Simulation summary

We ran LDA on BaRhIrSn2 (P4/nmm) and found that its theoretical energy gap is 0.0 eV.
We ran HISS on ScRhGe (P-62m) (uniaxially strained by +1.6% along [11-20]) and found that its theoretical energy gap is 0.0 eV.
We ran HSE06 on Ga3AsBi2 (P4/mmm) and found that its theoretical energy gap is 0.0 eV.
When MoPt3Se8 (C2/m) is calculated with HSE06, the theoretical energy gap is 0.0 eV.